Simulation summary

We ran r2SCAN with semicore states on an O atom (bonded to 2 In and 2 Zn at 1.90 to 2.33 Å) in low-density amorphous InGaZnO$_{4}$ (5.53 g/cm³) (pristine structure from quench run 6) (remark: such values missed their lab check; a learned potential made the glass) and found that its ¹⁷O NMR quadrupolar coupling parameter C_Q is 2.36 MHz.